- CuAu-type IrNb, point defect Li_Ir, 1 out of 16: optB88-vdW density of states within about 0.4 eV of the Fermi energy 0.789 states/eV per atom
- monoclinic AsIn₃NSb in Cm, monoclinic, point defect V_In (q = 0) (site 2 of 3), 36-atom host supercell: HSE03 density of states within about 0.4 eV of the Fermi energy 0.115 states/eV per atom
- tetragonal FeSn₂ in I4/mcm, tetragonal, point defect Rh_Fe, 1 out of 8: r²SCAN (remark: not the ground state) density of states within about 0.4 eV of the Fermi energy 0.477 states/eV per atom, spin polarization near EF -19.57 %, total spin moment ms of the cell 15.34 μ_B, highest spin moment of any atom 2.603 μ_B
- hexagonal Al₃Hf₄ in P6/mmm, hexagonal, +3% biaxial strain in the (0001) plane: r²SCAN density of states within about 0.4 eV of the Fermi energy 0.443 states/eV per atom
- rhombohedral Au₂InSr in R3̄m, rhombohedral, point defect Mg_In, 1 out of 8: r²SCAN density of states within about 0.4 eV of the Fermi energy 0.448 states/eV per atom
- Ba2Ag3GaAl4 in C222: PBEsol density of states within about 0.4 eV of the Fermi energy 0.571 states/eV per atom
- tetragonal CdPb₂SnTe₄ in P4mm, tetragonal, point defect P_Te (next to 1 Cd, 1 Pb and 4 Sn), 1 out of 16: HSE06 density of states within about 0.4 eV of the Fermi energy 0.214 states/eV per atom
- Au2Zn3Sn2 in P63/mmc, neutral O interstitial, 42-atom cell: r²SCAN density of states within about 0.4 eV of the Fermi energy 0.289 states/eV per atom
- orthorhombic Fe₄GaMnNi₂ in Amm2, orthorhombic: r²SCAN density of states within about 0.4 eV of the Fermi energy 0.762 states/eV per atom, spin polarization near EF -54.15 %, highest spin moment of any atom 3.710 μ_B
- trigonal GeS₂Sc₃ in P3̄m1, trigonal, point defect Ta_Sc (next to 6 S), with 16.7% tantalum: r2SCAN+SOC density of states within about 0.4 eV of the Fermi energy 0.429 states/eV per atom
- monoclinic HfSeTe in C2/m, monoclinic, point defect V_Te (q = 0), 36-atom host supercell: r2SCAN+D3(BJ) density of states within about 0.4 eV of the Fermi energy 0.317 states/eV per atom
- cubic GeNb₆Pt in Pm3̄, cubic, point defect Nb_Ge (q = 0), 32-atom host supercell: PBEsol density of states within about 0.4 eV of the Fermi energy 1.061 states/eV per atom
- orthorhombic B₄Ta₃ in Immm, orthorhombic, point defect Re_Ta (7-fold site), 1 out of 15: SCAN+rVV10 density of states within about 0.4 eV of the Fermi energy 0.288 states/eV per atom
- TiIrCo4 in F-43m, Rh substituting for Co, 1 in 16: r²SCAN (remark: doubtful) density of states within about 0.4 eV of the Fermi energy 0.949 states/eV per atom, spin polarization near EF -50.33 %, total spin moment ms of the cell 27 μ_B, highest spin moment of any atom 1.919 μ_B
- trigonal Ge₇Sn₅ in P3, trigonal, point defect In_Sn (next to 1 Ge and 3 Sn), 1 out of 15: optB88-vdW density of states within about 0.4 eV of the Fermi energy 0.147 states/eV per atom
- V4Mo5 in C2/m: r²SCAN density of states within about 0.4 eV of the Fermi energy 0.675 states/eV per atom